Computed values

With HSE06 hybrid DFT, we obtain for Ga2TeSeS (#9) a calculated E_g of 1.13 eV.
Calculations on Ga4CdAs4S (#160) with HSE06 hybrid DFT yield a calculated E_g of 1.24 eV.
Calculations on Ga2Cu5La (#71) with r2SCAN meta-GGA yield a calculated E_g of 0.00 eV.
With HSE06 hybrid DFT, we obtain for PdMgCsF6 (#74) a calculated E_g of 2.75 eV.